Computed values

With r²SCAN, we obtain for Te at the fcc Cu Σ9 (221)[1-10] symmetric tilt GB (most stable site, one solute atom per 0.77 nm²) a shortest Te-Cu distance from the solute of 2.51 Å, a Bader partial charge of the Te impurity atom of -0.18 e and a volume of the Voronoi polyhedron around the Te solute of 13.9 Å^3. Calculations on gaseous MgF(OH) (name: fluoro(hydroxo)magnesium) with ωB97M-V without VV10//ωB97X-D3(BJ) yield a permanent dipole moment (PDM) of 1.94 D.